Calculated properties

Compound & Space group & System & Theory & Density of states within about 0.4 eV of the Fermi level [states/eV per atom] \\
\hline
RuO2 & #136 & point defect Bi_Ru, x_Bi = 12.5% & GGA-PBEsol & 0.632 \\
Hf2P3I3 & #6 & - & r²SCAN+rVV10 & 0.202 \\